Simulation summary

Crystal & Symmetry & Case & Method & Result & measured \\
\hline
magnesium scandium rhenium nitride (MgScReN₄) & No. 91 & - & HSEsol & formation energy from the elements -0.83 eV/atom & - \\
Cs6Li6Sc47In37Te96 & P-3m1 & - & r2SCAN+rVV10 & computed electronic band gap 0.00 eV & - \\
lead tin oxide (Pb₃Sn₇O₂₀) & No. 65 & - & HSE & computed direct gap E_g^dir 1.73 eV; computed band gap including spin-orbit coupling 1.76 eV & - \\
Ti₂MoTe₂S₄ & No. 166 & - & r2SCAN+rVV10 & formation energy from the elements -1.11 eV/atom & - \\
titanium molybdenum nitride (Ti₁₁Mo₅N₁₅) & No. 99 & V_N (q = 0) defect, N-rich & r²SCAN & defect formation enthalpy ΔH_f 0.95 eV & - \\
CdTiO3 & R3c & - & r²SCAN & formation energy from the elements -2.52 eV/atom & CdTiO3 (phase not stated): formation enthalpy -1231.8 kJ/mol, or -2.5535 eV/atom (298 K) \\
Zr₂ZnGa₅ intermetallic & No. 139 & (116) slab & r²SCAN & surface energy 1.27 J m-2 & - \\
ordered Ga₀.₂₅Al₀.₇₅N & No. 63 & - & a search for surface states (r2SCAN) & computed energy range of the band gap covered by surface states 0.51 eV; computed extent of occupied surface states into the band gap 0.28 eV; computed extent of unoccupied surface states into the band gap 0.23 eV & - \\